an adatom of Si on free-standing monolayer 2H-MoTe2 by r2SCAN+rVV10 (remark: the same atoms are lower as another defect; not checked against measurements) => binding energy of the free neutral atom to the sheet (positive if bound) 1.40 eV
wurtzite CoO(0001) with 5.7 bridging OH per nm² (a model of cobalt's native oxide), reaction OH* + AcOH → OAc* + H2O (AcOH = acetic acid), 1.40 nm² cell by r2SCAN+rVV10 (remark: not checked against measurements) => ΔE_rxn (separated reactants → adsorbed products) -1.38 eV, reaction energy between isolated reactants and isolated products -0.94 eV, by-product desorption energy 0.45 eV
glassy CaMgSi₂O₆, reaction Si-O + H2O → Si-OH + H-O of one molecule with one Si-O bond, molecule alongside, prior to cleavage of one 1.7 Å bond chosen for its low-lying saddle point, between the attacked Si (bonded to 5 O) and the leaving O (bonded to 2 Si, angle at O 126°) by r2SCAN+rVV10 (remark: a learned potential made the glass; other bonds change too) => r(Si_attacked–O_leaving) 1.74 Å, d(Si–O) between the attacked atom and the O from the molecule 3.13 Å, O(molecule)–H(transferred) distance 1.03 Å, leaving O–transferred H separation 1.39 Å
gas-phase dissociative ionization e⁻ + BMe(NH3) → B(NH3)⁺ + CH3 + 2 e⁻ by r2SCAN-D4//ωB97X-D3(BJ) (remark: not checked against measurements) => thermodynamic threshold energy at 0 K 9.66 eV